crystal & space group & case & theory & remark & γ$_{surf}$ [J m⁻²] \\
\hline
HfVN2 & Pmmn & (001) surface, 15.3 Å film & GGA-PBE & - & 2.31 \\
YAgF4 & R-3m & (11-20) surface, 6.0 Å film & LDA & doubtful: it includes the strain energy of another functional's geometry & 0.77 \\